Computed values

Formula, Case, Theory, Zn–O bond distance to the ligand [Å], Length of the shortest Zn–OH₂ bond [Å], Longest Zn–OH2 bond length [Å]
aqueous [Zn(H3SiO4)(H2O)5]⁺, "octahedral, singlet, ligand bound by 1 O, protonated at O ×3; ligand, in any protonation state: silicate", B3LYP-D4/C-PCM with no outer waters, 1.988, 2.150, 2.187